Calculated properties

| compound | case | theory | remark | result |
|---|---|---|---|---|
| an adlayer of AlF on Ir(100) | 1.19 nm² cell | rev-vdW-DF2 | not checked against measurements | average binding energy per adsorbate at 13.4 per nm², with negative meaning bound -3.72 eV |
| amorphous HfO2 with 6.7 OH per 100 Å², then with 3.3 OH per 100 Å² replaced by Br | recoil ejection of Br from the surface, Br sitting 2.00 Å below the top atom, 2-fold coordinated to substrate Hf, one run after a 6.526 eV kick straight out along the normal, lateral cell area 1.19 nm², 0 K | r²SCAN molecular dynamics | a learned potential made the glass | elevation of Br relative to its starting height at an elapsed time of 13.3 fs 0.52 Å; elevation of Br relative to its starting height at an elapsed time of 26.8 fs 1.00 Å; elevation of Br relative to its starting height at an elapsed time of 43.3 fs 1.53 Å; elevation of Br relative to its starting height at an elapsed time of 59.8 fs 2.01 Å; elevation of Br relative to its starting height at an elapsed time of 79.3 fs 2.52 Å; elevation of Br relative to its starting height at an elapsed time of 100.3 fs 3.02 Å |